Computed values

r2SCAN run on MoN (molybdenum mononitride) [Pnma], F interstitial (Fᵢ), ground-state configuration, 3 Mo and 4 N around F, matrix N forced out of lattice positions finished: shortest F-Mo distance = 2.01 Å, shortest F-N distance = 2.06 Å, distance of F from the nearest ideal N site (a vacated one) = 0.92 Å